Task: estimate the r2SCAN+rVV10 result for RuO4 adsorbed on a full inhibitor layer of butanoic acid (bound by nPrCOOH → C4H7O2* + ½ H2; 6.3 per nm²), less one molecule per cell, on bare Ru(0001) (1.57 nm² cell) (remark: not checked against measurements; it binds more strongly between the inhibitors; the adsorbed precursor is ionized, so this holds only at about one per cell).
Answer: non-dissociative adsorption energy (negative if bound) -1.02 eV

Task: estimate the optB88-vdW//r2SCAN+rVV10 result for tris(cyclopentadienyl)lanthanum adsorbed on a full inhibitor layer of (dimethylamino)trimethylsilane (bound by SiMe3(NMe2) + H* → SiC3H9* + C2H7N; 2.8 per nm²), less one molecule per cell, on a-SiO2 with an OH site density of 4.1 sites/nm² (1.45 nm² cell) (remark: not checked against measurements; one patch of a glass that a learned potential made; the slab has a lower form).
Answer: non-dissociative adsorption energy (negative if bound) -1.28 eV

Q: What does r2SCAN+rVV10 give for dicarbonyl(cyclopentadienyl)(ethyl)ruthenium adsorbed on a full inhibitor layer of aniline (bound by aniline → C6H6N* + ½ H2; 4.5 per nm²) on bare TiN(100) slab (1.78 nm² cell) (remark: not checked against measurements)?
A: The non-dissociative adsorption energy (negative if bound) is -0.50 eV.

Task: estimate the optB88-vdW//r2SCAN+rVV10 result for bis(ethylcyclopentadienyl)ruthenium adsorbed on a full inhibitor layer of (dimethylamino)trimethylsilane (bound by SiMe3(NMe2) → SiC3H9* + C2H6N*; 0.8 per nm²) on bare amorphous HfO2 (1.19 nm² cell) (remark: not checked against measurements; one patch of a glass that a learned potential made).
Answer: non-dissociative adsorption energy (negative if bound) -1.30 eV

Task: estimate the r2SCAN+rVV10 result for MoCl5 adsorbed on a full inhibitor layer of bis(dimethylamino)dimethylsilane (bound by SiMe2(NMe2)2 + H* → SiC4H12N* + C2H7N; 2.0 per nm²) on amorphous MoO3 with an OH density of 4.1 nm⁻², as a model of native Mo oxide (1.46 nm² cell) (remark: not checked against measurements; a structure isn't fully relaxed; one patch of a glass that a learned potential made).
Answer: non-dissociative adsorption energy (negative if bound) -0.86 eV

Q: What does optB88-vdW//r2SCAN+rVV10 give for MoO2Br2 adsorbed on a full inhibitor layer of aniline (bound by aniline → C6H6N* + ½ H2; 2.7 per nm²), less one molecule per cell, on clean tungsten (110) surface (1.48 nm² cell) (remark: not checked against measurements)?
A: The non-dissociative adsorption energy (negative if bound) is -5.31 eV.

Q: What does optB88-vdW//r2SCAN+rVV10 give for (1-ethyl-1,4-cyclohexadiene)(ethylbenzene)ruthenium adsorbed on a-Si3N4 (F: 4.3 nm⁻², NH: 4.3 nm⁻²) (1.16 nm² cell) (remark: not checked against measurements; crowded by its periodic images; one patch of a glass that a learned potential made; the slab has a lower form)?
A: The non-dissociative adsorption energy (negative if bound) is -1.22 eV.

Q: What does r2SCAN+rVV10 give for (ethylcyclopentadienyl)(pyrrolyl)ruthenium adsorbed on a full inhibitor layer of aniline (bound by aniline → C6H6N* + ½ H2; 5.4 per nm²) on clean copper (111) surface (1.48 nm² cell) (remark: not checked against measurements)?
A: The non-dissociative adsorption energy (negative if bound) is -0.52 eV.

Task: estimate the optB88-vdW//r2SCAN+rVV10 result for MoOCl4 adsorbed on Si(110), with one H on each top Si atom (1.25 nm² cell) (remark: not checked against measurements; an electron probably moves on adsorption).
Answer: non-dissociative adsorption energy (negative if bound) -0.78 eV